Computed values

HSE06 run on Cd2HgMgSe4 in I-42m, tetragonal, In_Cd center finished: (+/0) charge transition level above the VBM = 1.59 eV, (+/0) charge transition level below the CBM = 0.01 eV
r2SCAN with HSE06 band edges run on LiTlNd2Mo4O16 in C2/c, Tl vacancy (remark: further charges may be stable; 4f levels left out) finished: (0/-) charge transition level above the VBM = 0.90 eV, (0/-) charge transition level below the CBM = 2.92 eV
PBE0 run on monoclinic HfO2 in P21/c, monoclinic, (Sc_Hf–Ca_Hf) defect complex finished: E_b (Ca_Hf^2- + Sc_Hf^- → (Ca_Hf-Sc_Hf)^3-, positive if bound) = -0.34 eV
r2SCAN run on Sc6SiS5 in C2/m, monoclinic, (10-1) face, Sc6SiS5-terminated, with Sc6SiS5 beneath finished: workfunction = 2.99 eV
r2SCAN run on Li2AgSn in F-43m, (111) surface, ending in Li over Sn and, on the other side, ending in Li over Ag finished: mean surface energy γ = 0.62 J/m2, half the trace of the mean surface stress tensor (tensile positive) = -0.2 N/m
r2SCAN+U run on Sr4MnTiO8 in Cmmm, neutral Mn vacancy, Mn-rich finished: total magnetic moment change ΔM = 3 Bohr magnetons
r2SCAN run on La5CuTi2O7S5 in Pnma, (101) surface, ending in S (out of LaS) over La (out of LaS) and OS, from the bulk band edges finished: ionisation energy = 4.98 eV
HSE06 run on beta-Si3N4 in P63/m, hexagonal, (v_Si–C_Si) defect complex (remark: C_Si–v_Si(+2) can rearrange into a lower defect; the host may rearrange around C_Si–v_Si(+2); C_Si–v_Si(+1) can rearrange into a lower defect; the host may rearrange around C_Si–v_Si(+1); C_Si–v_Si can rearrange into a lower defect) finished: (2+/+) charge transition level above the VBM = 0.12 eV, (2+/+) charge transition level below the CBM = 5.65 eV